DFT results

Task: estimate the hybrid DFT (HSE06) result for a neutral S vacancy in Zn4SSe3 in P-43m (32-atom cell).
Answer: avg. 1NN radial relaxation around the defect (+ outward, − inward) -0.187 Å and largest host-atom relaxation distance 0.578 Å

Q: What does DFT (r2SCAN) give for a neutral actinium vacancy (V_{Ac}) in LiAcSbH in P3m1, no. 156 (32-atom supercell)?
A: The avg. 1NN radial relaxation around the defect (+ outward, − inward) is 0.233 Å and the largest host-atom relaxation distance is 0.920 Å.

Task: estimate the DFT (PBEsol) result for a neutral cobalt vacancy (V_{Co}) (next to 6 Co, 2 Mo, 1 Ni and 3 Ta) in Ta2MoCo8Ni in P3m1, no. 156 (36-atom supercell).
Answer: avg. 1NN radial relaxation around the defect (+ outward, − inward) -0.047 Å and largest host-atom relaxation distance 0.222 Å

Task: estimate the DFT (r2SCAN) result for a neutral gallium vacancy (V_{Ga}) (site 2 of 6) in InGa6AlP8 in P1, no. 1 (32-atom supercell).
Answer: avg. 1NN radial relaxation around the defect (+ outward, − inward) 0.026 Å and largest host-atom relaxation distance 0.599 Å

Task: estimate the DFT (r2SCAN) result for a neutral Rh vacancy (site 1 of 2) in VWRh6 in P-6m2 (24-atom cell).
Answer: avg. 1NN radial relaxation around the defect (+ outward, − inward) -0.036 Å and largest host-atom relaxation distance 0.054 Å

Q: What does DFT (r2SCAN) give for a neutral nitrogen vacancy (V_{N}) in Hf8C5N3 in R-3m, no. 166 (32-atom supercell)?
A: The avg. 1NN radial relaxation around the defect (+ outward, − inward) is 0.043 Å and the largest host-atom relaxation distance is 0.049 Å.

Task: estimate the DFT (r2SCAN) result for a neutral zinc-on-gallium antisite (Zn_{Ga}) in BaZnGa in P6_3/mmc, no. 194 (24-atom supercell).
Answer: avg. 1NN radial relaxation around the defect (+ outward, − inward) 0.069 Å and largest host-atom relaxation distance 0.069 Å

Task: estimate the DFT (r2SCAN) result for a neutral zirconium vacancy (V_{Zr}) in Y5Zr3N8 in R-3m, no. 166 (32-atom supercell).
Answer: avg. 1NN radial relaxation around the defect (+ outward, − inward) 0.184 Å and largest host-atom relaxation distance 0.207 Å

Q: What does DFT (r2SCAN) give for a neutral Sn-on-Ca antisite in Ca2Zn3Ga4Sn in P-4m2 (30-atom cell)?
A: The avg. 1NN radial relaxation around the defect (+ outward, − inward) is 0.013 Å and the largest host-atom relaxation distance is 0.087 Å.

Task: estimate the DFT (r2SCAN) result for a neutral zinc vacancy (V_{Zn}) (site 2 of 2) in Mg3HgZn2Te6 in P3m1, no. 156 (36-atom supercell).
Answer: avg. 1NN radial relaxation around the defect (+ outward, − inward) 0.068 Å and largest host-atom relaxation distance 0.307 Å

Q: What does DFT (r2SCAN) give for a neutral strontium vacancy (V_{Sr}) in SrCu2Se2 in P-3m1, no. 164 (45-atom supercell)?
A: The avg. 1NN radial relaxation around the defect (+ outward, − inward) is -0.031 Å and the largest host-atom relaxation distance is 0.087 Å.

Task: estimate the DFT (r2SCAN) result for a neutral Ni vacancy (site 3 of 5) in MnNi14As in P4/mmm (32-atom cell).
Answer: avg. 1NN radial relaxation around the defect (+ outward, − inward) -0.021 Å and largest host-atom relaxation distance 0.026 Å

Task: estimate the DFT (r2SCAN) result for a neutral tellurium-on-sulfur antisite (Te_{S}) in Zn4SSeTe2 in I-4, no. 82 (32-atom supercell).
Answer: avg. 1NN radial relaxation around the defect (+ outward, − inward) 0.216 Å and largest host-atom relaxation distance 0.218 Å

Q: What does DFT (r2SCAN) give for a neutral nickel vacancy (V_{Ni}) in IrRhNiAl3 in P3m1, no. 156 (36-atom supercell)?
A: The avg. 1NN radial relaxation around the defect (+ outward, − inward) is -0.094 Å and the largest host-atom relaxation distance is 0.146 Å.

Task: estimate the hybrid DFT (HSE06) result for a neutral Se-on-S antisite in Cd2SSe in Pmmn (32-atom cell).
Answer: avg. 1NN radial relaxation around the defect (+ outward, − inward) 0.054 Å and largest host-atom relaxation distance 0.060 Å

Task: estimate the DFT (r2SCAN) result for a neutral Hg vacancy in MgCd2HgS4 in Pm (32-atom cell).
Answer: avg. 1NN radial relaxation around the defect (+ outward, − inward) -0.038 Å and largest host-atom relaxation distance 0.138 Å

Q: What does DFT (r2SCAN) give for a neutral strontium vacancy (V_{Sr}) in BaSr2ZnF8 in P2/m, no. 10 (36-atom supercell)?
A: The avg. 1NN radial relaxation around the defect (+ outward, − inward) is 0.266 Å and the largest host-atom relaxation distance is 0.501 Å.

Q: What does DFT (r2SCAN) give for a neutral tantalum vacancy (V_{Ta}) (next to 3 N and 3 O) in SrTaNO2 in Pm, no. 6 (30-atom supercell)?
A: The avg. 1NN radial relaxation around the defect (+ outward, − inward) is 0.139 Å and the largest host-atom relaxation distance is 2.534 Å.

Task: estimate the DFT (PBEsol) result for a neutral Sb-on-Pd antisite (next to 3 Mg, 7 Pd and 2 Sb) in MgPd4Sb in C2/m (36-atom cell).
Answer: avg. 1NN radial relaxation around the defect (+ outward, − inward) 0.062 Å and largest host-atom relaxation distance 0.257 Å

Q: What does DFT (r2SCAN) give for a neutral calcium vacancy (V_{Ca}) in Ca2Cu7Al3 in P2/m, no. 10 (24-atom supercell)?
A: The avg. 1NN radial relaxation around the defect (+ outward, − inward) is -0.029 Å and the largest host-atom relaxation distance is 0.260 Å.

Q: What does DFT (r2SCAN) give for a neutral Si vacancy (site 6 of 6) in SnSi3C in R3m (40-atom cell)?
A: The avg. 1NN radial relaxation around the defect (+ outward, − inward) is -0.312 Å and the largest host-atom relaxation distance is 0.359 Å.

Task: estimate the DFT (r2SCAN) result for a neutral Ca-on-Au antisite (site 1 of 3) in Ca6Au5Cu in Cmmm (36-atom cell).
Answer: avg. 1NN radial relaxation around the defect (+ outward, − inward) 0.229 Å and largest host-atom relaxation distance 0.296 Å

Task: estimate the DFT (r2SCAN) result for a neutral bismuth vacancy (V_{Bi}) in Ti4CuBi2 in C2/c, no. 15 (28-atom supercell).
Answer: avg. 1NN radial relaxation around the defect (+ outward, − inward) -0.004 Å and largest host-atom relaxation distance 0.171 Å

Task: estimate the DFT (r2SCAN) result for a neutral nickel vacancy (V_{Ni}) in IrNiCu2Al4 in Cmm2, no. 35 (32-atom supercell).
Answer: avg. 1NN radial relaxation around the defect (+ outward, − inward) 0.003 Å and largest host-atom relaxation distance 0.099 Å

Task: estimate the DFT (r2SCAN) result for a neutral zinc vacancy (V_{Zn}) in BeZnTe2 in P-4m2, no. 115 (32-atom supercell).
Answer: avg. 1NN radial relaxation around the defect (+ outward, − inward) -0.120 Å and largest host-atom relaxation distance 0.151 Å

Q: What does DFT (r2SCAN) give for a neutral zirconium-on-hafnium antisite (Zr_{Hf}) in HfZrCS in R3m, no. 160 (28-atom supercell)?
A: The avg. 1NN radial relaxation around the defect (+ outward, − inward) is 0.023 Å and the largest host-atom relaxation distance is 0.023 Å.

Q: What does DFT (r2SCAN) give for a neutral chromium vacancy (V_{Cr}) in CaCr2B6 in Immm, no. 71 (27-atom supercell)?
A: The avg. 1NN radial relaxation around the defect (+ outward, − inward) is -0.024 Å and the largest host-atom relaxation distance is 0.062 Å.

Q: What does DFT (r2SCAN) give for a neutral Ru vacancy in Cr2Ru in Fd-3m (24-atom cell)?
A: The avg. 1NN radial relaxation around the defect (+ outward, − inward) is -0.010 Å and the largest host-atom relaxation distance is 0.040 Å.

Q: What does DFT (PBEsol) give for a neutral palladium vacancy (V_{Pd}) (site 4 of 5) in Mn3Pd12Sb in P4/mmm, no. 123 (32-atom supercell)?
A: The avg. 1NN radial relaxation around the defect (+ outward, − inward) is -0.040 Å and the largest host-atom relaxation distance is 0.090 Å.

Q: What does DFT (r2SCAN) give for a neutral Sc-on-Sn antisite (5-fold site) in Ba2ScPd4Sn3 in P-4m2 (30-atom cell)?
A: The avg. 1NN radial relaxation around the defect (+ outward, − inward) is 0.079 Å and the largest host-atom relaxation distance is 0.224 Å.

Q: What does DFT (r2SCAN) give for a neutral scandium-on-ruthenium antisite (Sc_{Ru}) in Sc3Ru2Ni in P4/mmm, no. 123 (24-atom supercell) (remark: doubtful: the result may have an error that comes from the set-up or the analysis)?
A: The avg. 1NN radial relaxation around the defect (+ outward, − inward) is 0.053 Å.

Q: What does DFT (r2SCAN) give for a neutral rhodium vacancy (V_{Rh}) in CaRh3O4 in Pm-3n, no. 223 (32-atom supercell)?
A: The avg. 1NN radial relaxation around the defect (+ outward, − inward) is 0.106 Å and the largest host-atom relaxation distance is 0.153 Å.